Simulation summary

Crystal  Symmetry  System  Method  Remark  Result
cubic AsGa  -  complex formed by an As monovacancy and a Ga monovacancy (V$_\text{As}$–V$_\text{Ga}$), charge +1, spin 1/2, about Cs symmetry, nucleus: Ga with 4 As at 2.44 to 2.50 Å, 5.91 Å from the atom with the most spin, mean of 2 alike  PBEsol on HSE06 geometries  sensitive to the k-mesh; the isotropic part lacks core polarization  isotropic ⁶⁹Ga hyperfine coupling a 43.2 MHz; axial ⁶⁹Ga hyperfine coupling b (A∥ = a + 2b) 6.54 MHz
the gas-phase dissociation Co(CO)2(NO)(NCMe) → Co(CO)2(NCMe) + NO  -  NCMe: acetonitrile  B2GP-PLYP-D3(BJ)//ωB97X-D3(BJ)  not checked against measurements; spin-contaminated  bond dissociation energy at 0 K 1.98 eV
m-phase HfO$_2$ (P21/c) containing yttrium at 6.25% and tantalum at 6.25% of all cations  -  epitaxially strained to the (001) plane of the polar phase at -2% biaxial strain, in its own lowest-energy orientation, single Hf$_{28}$Y$_2$Ta$_2$O$_{64}$ SQS  PBEsol  not checked against measurements  mean static permittivity (at fixed strain) 17.9; static permittivity normal to the film (at fixed strain, with its long axis along the film's normal and its twofold axis in the film's plane) 15.2; mean optical permittivity 5.02; lowest principal static permittivity (at fixed strain) 14.9; middle principal static permittivity (at fixed strain) 18.8; highest principal static permittivity (at fixed strain) 19.9
oxidation of the Ga–Sb bond in the GaSb cluster model Ga(OH)$_2$(H$_2$O)-SbH$_2$ by H$_2$O$_2$ in aqueous solution  -  explicit solvation by 3 extra waters, 1 molar etchant, oxidation in more than one elementary step  PBE0-D3(BJ)/SMD//B3LYP-D4  this method missed its lab check; B3LYP-D4 and ωB97M-V disagree, so the saddle may be misplaced; the metal has fewer neighbors than in many solids, so may react far more easily than its film; the metal may hold too few waters; ωB97M-V's barriers on metals are below measured ones  Gibbs energy barrier at 25 °C (largest rise from the reactants or any minimum reached first) 94.7 kJ/mol; log10 of the Eyring rate per bond in s⁻¹ (25 °C, 1 mol/L of etchant) -3.8
hydrogenated amorphous silicon carbonitride (SiCN:H) with 39% H (modelled as Si36N22C28H54)  -  one Kr atom  transition-state theory on r2SCAN+rVV10  not checked against measurements; the glass is a bond-switching model; uncertain by an order of magnitude or more; a real film may be far more permeable  log10 of the permeability in mol/(m s Pa) (dilute gas, 25 °C, median over 5 cells) -30.1; log10 of the permeability in mol/(m s Pa) (dilute gas, 200 °C, median over 5 cells) -24.3; log10 of the permeability in mol/(m s Pa) (dilute gas, 400 °C, median over 5 cells) -21.3
second activated complex formed when an aqueous HF$_2$⁻ ion cleaves the silicon–germanium bond of the SiGe model compound Si(GeH$_3$)F$_2$-GeH$_3$  -  3 further explicit waters, etchant at 1 mol/L, associative path; at this point: Si-F forms and H transfer  ωB97M-V/SMD//B3LYP-D4  -  Si-Ge Wiberg bond order (bond to the leaving group) 0.84; intrinsic atomic orbital charge on the central Si 1.36 e; intrinsic atomic orbital charge on the leaving Ge 0.12 e; Si-F Wiberg bond order (forming bond) 0.17
Lu-doped zinc-blende Ga$_{0.75}$Sc$_{0.25}$N (2.08% of cations replaced)  -  cell and ions relaxed to zero stress, single Ga$_{35}$Sc$_{12}$LuN$_{48}$ SQS cell  HSE06 on r2SCAN+rVV10 geometries  this method missed its lab check  theoretical band gap (counting any defect levels) 3.58 eV
interstitial O in amorphous InGaZnO4  -  at a site where it rests at charge 0 as a peroxide ion, with O bonded to Ga at 1.99 Å, Zn at 2.06 Å, In at 2.30 Å, and O bonded to Zn at 1.99 Å, Zn at 2.20 Å  r²SCAN  a learned potential made the glass; not checked against measurements, and a related check on crystals missed; the RPA puts such levels lower in energy; one site in one model  transition level below conduction band (0/-2) 1.12 eV
monoclinic HfO2  P21/c  N on O's site next to interstitial H, in its lowest form at each charge  HSE06  the pair may not be bound; it may have changed its form; not checked against measurements  change in formation energy at -2% biaxial strain in the (001) plane (charge -2, Fermi level at the valence band top) 321 meV
α-cristobalite SiO$_2$(101) with 4.9 single Si-OH groups per nm²  -  reaction O-H* + Ir(EtCp)(cod) → O-Ir(cod)* + EtCpH (first ligand exchange; cod = 1,5-cyclooctadiene), 1.63 nm² supercell  r2SCAN+rVV10  not checked against measurements  adsorption energy before reaction (negative if bound) -0.94 eV; reaction energy (from the separated reactants to the separated products) 1.51 eV; reaction energy (from the separated reactants to the separated products, at the best site found) 0.74 eV; reaction energy (from the separated reactants to the adsorbed products, before desorption) -0.07 eV; desorption energy of the gaseous product 1.58 eV
LaCuSb2  P4/nmm  r2SCAN structure  r²SCAN  without dispersion, so weakly bound layers or chains may lie too far apart  mean Fermi velocity 9.79 ×10⁵ m/s
bare W(110) surface  -  reaction HfCp2Me2 → Hf(C5H5)2Me* + Me* (HfCp2Me2 = bis(cyclopentadienyl)dimethylhafnium) at a full inhibitor layer of butanal (bound by butanal → C4H7O* + ½ H2; 4.0 per nm²), surface cell area 1.48 nm²  optB88-vdW//r2SCAN+rVV10  not checked against measurements; a product has no bond to the surface, and might desorb; other bonds change too; the inhibitors move aside, over an unknown barrier  reaction energy (from the separated reactants to the adsorbed products) -1.68 eV
O$_2$(ad) → 2 O(ad) on Ru(0001) (EtCp precoverage: 1.9 nm⁻²)  -  supercell area of 1.59 nm²  optB88-vdW//rev-vdW-DF2  the same calculation in rev-vdW-DF2 missed its lab check on clean surfaces' barriers; no saddle, as the path falls straight to the products; the top lies below the separated reactants or products  energy of the proposed path's top above the separately adsorbed products 3.34 eV
a free-standing (001) film of 6 cation layers cut from monoclinic (P21/c) ZrO2  -  with 4 H2O taken up on each face per 27 Å² cell  r2SCAN+rVV10  the same calculation in HSE06 missed its lab check; some molecules are loosely bound and turn easily; sensitive to the arrangement of H; the k-mesh can miss a band edge  ionisation energy (from the bulk band edge, mean of both faces) 6.83 eV
Be-doped wurtzite Zn$_{0.67}$Mg$_{0.33}$O with Be on 8.33% of cation sites  -  cell and ions relaxed to zero stress, single Zn$_{28}$Mg$_{16}$Be$_4$O$_{48}$ SQS cell  LDA  not checked against measurements  longitudinal sound speed along c at open circuit 7.09 km/s
a single Cu adatom at an A step (with a square microfacet), with Ru in every second site of its edge, of Cu(111)  -  -  transition-state theory on PBEsol  the same calculation in r2SCAN+rVV10 missed its lab check on barriers; the added element's arrangement is assumed; only a scale, as the barrier is under 3 kT  rate per path of hopping on the terrace (100 °C) 1e+11 s⁻¹; rate per path of hopping on the terrace (250 °C) 2.4e+11 s⁻¹; rate per path of hopping on the terrace (400 °C) 3.9e+11 s⁻¹
hydrogen-passivated silicon (001) 2×1 surface at −3.0% strain parallel to the surface  -  reaction Si2H6(g) + H* → SiH3* + SiH4(g) (exchange with a surface group; the molecule's Si atom gives one of its own H atoms to the leaving group, and takes the surface's) at a surface Si atom, 2.22 nm² supercell  transition-state theory on ωB97M-V//r2SCAN+rVV10 with a CCSD(T) cluster correction  not checked against measurements  log10 of the rate constant of crossing the barrier in s⁻¹ (from the adsorbed state, 800 °C) 3.7; log10 of the rate constant of crossing the barrier in s⁻¹ (from the adsorbed state, 1000 °C) 5.1
GaAs (space group F-43m) doped with 8.1×10²⁰ cm⁻³ S occupying 3.7% of the As sublattice  -  non-SOC calculation, ordered array of neutral impurities, host at its undoped r2SCAN lattice constants  LAK on r2SCAN geometries  not checked against measurements  shift of the valence band edge on doping (aligned at the host's cores) -0.080 eV; spectral weight kept by the valence band edge 97 %; share of the valence band edge on S 1.2 %; shift of the conduction band edge on doping (aligned at the host's cores) -0.273 eV; spectral weight kept by the conduction band edge 66 %; share of the conduction band edge on S 6.6 %
gas-phase reaction NHCl2 → NCl2 + H  -  -  a collision-limit estimate on ωB97M(2)//PBE0-D3(BJ)  not checked against measurements  log10 of an upper bound on the high-pressure rate constant in s⁻¹ (200 °C) -20.6; log10 of an upper bound on the high-pressure rate constant in s⁻¹ (300 °C) -14.1; log10 of an upper bound on the high-pressure rate constant in s⁻¹ (400 °C) -9.5
(3-aminopropyl)triethoxysilane adsorbed on β-Si3N4(0001) with 6.0 F and 6.0 NH per nm²  -  adsorbed without dissociation, 0.67/nm²  r2SCAN+rVV10  -  net Bader charge on the adsorbate 0.06 e; vacuum level shift on adsorption -0.33 eV
the gas-phase dissociative electron attachment e⁻ + SiH2Ph → SiH2⁻ + Ph  -  -  PBE0-D3(BJ)//ωB97X-D3(BJ)  not checked against measurements  thermochemical threshold energy at 0 K 2.16 eV
ZrVP  Pnma  r2SCAN structure, axes b < a < c  r2SCAN + SOC + Boltzmann transport with a constant mean free path  the same calculation in r2SCAN missed its lab check; the mean Hall coefficient's sign depends on the scattering that is assumed  ordinary weak-field Hall coefficient at 295 K (negative if electron-like) (field along a) 3.25 ×10⁻¹⁰ m³/C; ordinary weak-field Hall coefficient at 295 K (negative if electron-like) (field along b) 2.12 ×10⁻¹⁰ m³/C; ordinary weak-field Hall coefficient at 295 K (negative if electron-like) (field along c) -5.25 ×10⁻¹⁰ m³/C; ordinary weak-field Hall coefficient at 295 K (negative if electron-like) (averaged over directions) 0.040 ×10⁻¹⁰ m³/C
a 4-atom Ir cluster on Co(0001)  -  -  RPBE  the same calculation in r2SCAN+rVV10 missed its lab check; reactions weren't searched for, so a lower one may exist  energy of a form that breaks surface bonds, relative to the lowest intact form -0.05 eV
regular In–O bond near the amorphous Al$_2$O$_3$/bixbyite In$_2$O$_3$(001) heterojunction  -  0.6 Å into the bixbyite In2O3 from interface 2, total charge 0, reaction: In-O + H2O → In-OH + H-O  r2SCAN + transition-state theory with a kT/h prefactor  one path at one site in one model; the reactants have a lower arrangement; not checked against measurements  log10 of the zero-point-corrected forward rate per second (at 125 °C) 6.3; log10 of the zero-point-corrected forward rate per second (at 400 °C) 9.2